Calculated properties

| Formula | Symmetry | System | Method | Remark | Result |
|---|---|---|---|---|---|
| Ru-Al compound RuAl | Pm-3m, #221 | F interstitial defect, most stable site, F next to 2 Al and 2 Ru | r²SCAN | rough, from a coarse k-mesh | defect relaxation volume 15.2 Å^3 |
| Rh2Si | Pnma | Si on Rh's site, site of multiplicity 4 and symmetry .m., lowest such form found | r²SCAN | - | relaxation volume V_rel calculated with a supercell of 96 lattice sites 1.7 Å^3; Q_Bader(Si), antisite 0.64 e |
| β-Si3N4 | P63/m | Y on Si's site, in its lowest form at each charge | HSE | not checked against measurements | charge-state +1 relaxation volume, Fermi level pinned to the valence band edge 8.2 Å^3; relaxation volume in charge state +1 with the Fermi level at the conduction band minimum 10.4 Å^3 |
| 4H-SiC | - | O–F complex (O_i–F_C), in its lowest form at each charge | HSE | not checked against measurements | relaxation volume of the defect with charge 0 10.2 Å^3; strain derivative of the formation energy in charge state 0 under tensile biaxial strain in the (001) plane -305 meV/%; rate of change of the formation energy with uniaxial-stress tensile strain along [100], q = 0, lowest value over orientations -134 meV/%; strain sensitivity of the defect formation energy under [100] uniaxial tensile stress, signed maximum over orientations (q = 0) -94 meV/% |
| tetragonal MoSi2 | - | Sb dopant on a Si site | RPBE | not checked against measurements | defect relaxation volume 10.0 Å^3; slope of the defect formation energy versus biaxial strain in the (001) plane (tensile positive) -217 meV/%; slope of defect formation energy vs. axial tensile strain, uniaxial stress in the [100] direction -82 meV/% |
| monoclinic HfO2 | P2_1/c, #14 | Na interstitial defect, in the lowest form on its migration path | GGA-PBEsol | a rival form or path lies close; not checked against measurements | charge-state +1 relaxation volume, Fermi level pinned to the valence band edge 7.9 Å^3; relaxation volume in charge state +1 with the Fermi level at the conduction band minimum 9.4 Å^3 |
| α-quartz SiO2 | P3_221, #154 | Li interstitial defect, in the lowest form on its migration path | HSE | not checked against measurements | charge-state +1 relaxation volume, Fermi level pinned to the valence band edge 4.4 Å^3; relaxation volume in charge state +1 with the Fermi level at the conduction band minimum 21.2 Å^3 |
| monoclinic ZrO2 | P2_1/c, #14 | Na interstitial defect, in the lowest form on its migration path | r²SCAN | a rival form or path lies close; not checked against measurements | charge-state +1 relaxation volume, Fermi level pinned to the valence band edge 8.4 Å^3; relaxation volume in charge state +1 with the Fermi level at the conduction band minimum 8.5 Å^3 |
| C54 TiSi2 | Fddd, #70 | Rh dopant on a Ti site | r²SCAN | not checked against measurements | defect relaxation volume -4.2 Å^3; slope of the defect formation energy versus biaxial strain in the (001) plane (tensile positive) 68 meV/%; slope of defect formation energy vs. axial tensile strain, uniaxial stress in the [100] direction 51 meV/% |
| diamond (C) | - | substitutional Be atom, in its lowest form at each charge | DD-r2SCAN | - | charge-state -1 relaxation volume, Fermi level pinned to the valence band edge 4.2 Å^3; relaxation volume in charge state -1 with the Fermi level at the conduction band minimum 3.3 Å^3; change in formation energy per unit tensile biaxial strain in the (001) plane for charge state -1 with the Fermi level at the valence band maximum -217 meV/%; dE_f/dε for uniaxial stress ∥ [110] (ε > 0 in tension, q = -1, EF = E_VBM, min. over orientations) -133 meV/%; maximum strain derivative of the defect formation energy over orientations, uniaxial tension along [110], charge state -1, Fermi level at the VBM -81 meV/% |
| Re-Al compound Re2Al | I4/mmm, #139 | interstitial Al | r²SCAN | a host atom left its site as it relaxed | relaxation volume V_rel calculated with a supercell of 216 lattice sites 21.0 Å^3; minimum interatomic distance between the defect atom and Al 2.16 Å |
| Ni-Al compound NiAl | Pm-3m, #221 | Ni vacancy at the antiphase boundary on (110), with a shift of 1/2[1-11], after sliding sideways from the ideal structure | r²SCAN | - | relaxation volume at a bulk-like site far from the fault plane -2.9 Å^3 |
| fcc Ir | Fm-3m | Al on Ir's site | RPBE | the same calculation in PBEsol missed its lab check | defect relaxation volume -0.6 Å^3; slope of the defect formation energy versus biaxial strain in the (111) plane (tensile positive) 18 meV/%; slope of defect formation energy vs. axial tensile strain, uniaxial stress in the [100] direction 5 meV/% |
| alpha-BeO | - | B dopant on a Be site, in its lowest form at each charge | HSE | not checked against measurements | charge-state -3 relaxation volume, Fermi level pinned to the valence band edge 20.0 Å^3; relaxation volume in charge state -3 with the Fermi level at the conduction band minimum -4.0 Å^3; change in formation energy per unit tensile biaxial strain in the (001) plane for charge state -3 with the Fermi level at the valence band maximum -608 meV/%; dE_f/dε for uniaxial stress ∥ [100] (ε > 0 in tension, q = -3, EF = E_VBM, min. over orientations) -324 meV/%; maximum strain derivative of the defect formation energy over orientations, uniaxial tension along [100], charge state -3, Fermi level at the VBM -104 meV/% |
| wurtzite GaN | - | As dopant on a N site, in its lowest form at each charge | HSE | not checked against measurements | charge-state +1 relaxation volume, Fermi level pinned to the valence band edge 17.3 Å^3; relaxation volume in charge state +1 with the Fermi level at the conduction band minimum 23.4 Å^3; change in formation energy per unit tensile biaxial strain in the (001) plane for charge state +1 with the Fermi level at the valence band maximum -301 meV/%; dE_f/dε for uniaxial stress ∥ [100] (ε > 0 in tension, q = +1, EF = E_VBM, min. over orientations) -126 meV/%; maximum strain derivative of the defect formation energy over orientations, uniaxial tension along [100], charge state +1, Fermi level at the VBM -55 meV/% |
| monoclinic Ga2O3 | - | O–Al complex (O_i–Al_Ga), in its lowest form at each charge | DD-r2SCAN | not checked against measurements | charge-state +1 relaxation volume, Fermi level pinned to the valence band edge 6.0 Å^3; relaxation volume in charge state +1 with the Fermi level at the conduction band minimum 13.2 Å^3 |
| cuprite (Cu2O) | - | copper divacancy (V_Cu–V_Cu), in its lowest form at each charge | DD-r2SCAN | not checked against measurements | relaxation volume of the defect with charge 0 -18.1 Å^3 |
| rock salt TiN | Fm-3m, #225 | Ag dopant on a Ti site | RPBE | not checked against measurements | defect relaxation volume 6.7 Å^3; slope of the defect formation energy versus biaxial strain in the (001) plane (tensile positive) -169 meV/%; slope of defect formation energy vs. axial tensile strain, uniaxial stress in the [100] direction -69 meV/% |
| indium gallium zinc oxide (InGaZnO4) | P2/m, #10 | Cr dopant on a Ga site, with its cations ordered, in its lowest form at each charge | HSE | not checked against measurements | charge-state +1 relaxation volume, Fermi level pinned to the valence band edge 0.7 Å^3; relaxation volume in charge state +1 with the Fermi level at the conduction band minimum 4.4 Å^3 |
| HfZrO4 | Pc | W on Hf's site next to a vacancy of Hf, an ordered alloy, in its lowest form at each charge | HSE | energies and stresses disagree on it; not checked against measurements | charge-state -3 relaxation volume, Fermi level pinned to the valence band edge 5.7 Å^3; relaxation volume in charge state -3 with the Fermi level at the conduction band minimum 0.5 Å^3 |
| Al | Fm-3m | Ni on Al's site | r²SCAN | the same calculation in PBEsol missed its lab check | defect relaxation volume -9.3 Å^3; slope of the defect formation energy versus biaxial strain in the (111) plane (tensile positive) 64 meV/%; slope of defect formation energy vs. axial tensile strain, uniaxial stress in the [100] direction 18 meV/% |
| diamond cubic Si | Fd-3m | interstitial W, in the lowest form on its migration path | r²SCAN | this method missed its lab check | relaxation volume of the defect with charge 0 2.4 Å^3 |
| wurtzite AlN | P63mc | Ge on Al's site next to O on N's site, in its lowest form at each charge | DD-r2SCAN | not checked against measurements | charge-state -2 relaxation volume, Fermi level pinned to the valence band edge 13.2 Å^3; relaxation volume in charge state -2 with the Fermi level at the conduction band minimum -0.8 Å^3; change in formation energy per unit tensile biaxial strain in the (001) plane for charge state -2 with the Fermi level at the valence band maximum -388 meV/%; dE_f/dε for uniaxial stress ∥ [100] (ε > 0 in tension, q = -2, EF = E_VBM, min. over orientations) -161 meV/%; maximum strain derivative of the defect formation energy over orientations, uniaxial tension along [100], charge state -2, Fermi level at the VBM -92 meV/% |
| face-centered cubic Ag | - | Si–vacancy pair (V_Ag–Si_Ag), in the lowest form on its migration path | RPBE | a rival form or path lies close; the same calculation in PBEsol missed its lab check | defect relaxation volume -8.7 Å^3 |
| nickel silicide (NiSi2) | Fm-3m, #225 | B dopant on a Si site | r²SCAN | the real crystal may never be dilute in its defects | relaxation volume V_rel calculated with a supercell of 192 lattice sites -8.9 Å^3; minimum interatomic distance between the defect atom and Ni 2.27 Å; net atomic charge of the B defect atom from Bader analysis -0.14 e |
| Au | Fm-3m | Li on Au's site at the intrinsic stacking fault on (111) | r2SCAN (VASP) | - | relaxation volume at a bulk-like site far from the fault plane -3.8 Å^3 |
| fcc Pt | - | substitutional Zn atom | GGA-PBEsol | this method missed its lab check | defect relaxation volume -1.8 Å^3; slope of the defect formation energy versus biaxial strain in the (111) plane (tensile positive) 25 meV/%; slope of defect formation energy vs. axial tensile strain, uniaxial stress in the [100] direction 6 meV/% |
| α-quartz GeO2 | P3_121, #152 | B dopant on a Ge site, in its lowest form at each charge | r²SCAN | not checked against measurements | charge-state -1 relaxation volume, Fermi level pinned to the valence band edge -18.4 Å^3; relaxation volume in charge state -1 with the Fermi level at the conduction band minimum -25.1 Å^3; change in formation energy per unit tensile biaxial strain in the (001) plane for charge state -1 with the Fermi level at the valence band maximum 44 meV/%; dE_f/dε for uniaxial stress ∥ [100] (ε > 0 in tension, q = -1, EF = E_VBM, min. over orientations) -2 meV/%; maximum strain derivative of the defect formation energy over orientations, uniaxial tension along [100], charge state -1, Fermi level at the VBM 24 meV/% |
| B20 CoSi | - | Zr dopant on a Co site | GGA-PBEsol | not checked against measurements | defect relaxation volume 16.7 Å^3; on-site magnetic moment of the solute 0.0 μB; ΔM_tot (defective minus pristine cell) 0.0 μB; slope of the defect formation energy versus biaxial strain in the (001) plane (tensile positive) -306 meV/%; slope of defect formation energy vs. axial tensile strain, uniaxial stress in the [100] direction -110 meV/% |
| Rh | Fm-3m | interstitial N, in the lowest form on its migration path | GGA-PBEsol | this method missed its lab check | defect relaxation volume 8.2 Å^3 |
| magnesium oxide (MgO) | Fm-3m, #225 | Mg vacancy, in its lowest form at each charge | HSEsol | not checked against measurements | relaxation volume of the defect with charge 0 1.9 Å^3 |
| cubic BAs | F-43m | vacancy of As, in its lowest form at each charge | DD-r2SCAN | the same atoms are lower as another defect; not checked against measurements | charge-state +1 relaxation volume, Fermi level pinned to the valence band edge -1.3 Å^3; relaxation volume in charge state +1 with the Fermi level at the conduction band minimum -2.3 Å^3; change in formation energy per unit tensile biaxial strain in the (001) plane for charge state +1 with the Fermi level at the valence band maximum 18 meV/%; strain derivative of the defect formation energy under uniaxial tension along [110], charge state +1, Fermi level at the VBM 9 meV/% |